First-principles data

compound & space group & system & theory & remark & highest zone-center phonon frequency [cm⁻¹] \\
\hline
CaRhNiSi2 & I-4m2 & +2.4% uniaxial strain along [110], other dimensions held & DFT (PBEsol) & without LO-TO splitting & 372 \\
Cu₂Ba & Fd-3m & - & DFT (PBEsol) & without LO-TO splitting & 128 \\
Ga₂AgNaTe₄ & I-4 & -2.25% biaxial strain in the (001) plane & PET-OMat-S (machine-learned potential) & without LO-TO splitting & 195 \\
AlPtV₆ & Pm-3 & - & HSE12s & without LO-TO splitting & 369 \\
Al₃InP₃Sb & Amm2 & on the lattice of GaAl3P3Sb & DFT (PBEsol) & without LO-TO splitting & 426 \\
Pb₃Ge₅ & Amm2 & +1.5% biaxial strain in the (010) plane & DFT (PBEsol) & without LO-TO splitting & 236 \\
Ca₂SbI & R-3m & - & DFT-LDA & without LO-TO splitting & 218 \\
CoRuZrSc & F-43m & - & DFT-LDA & without LO-TO splitting & 262 \\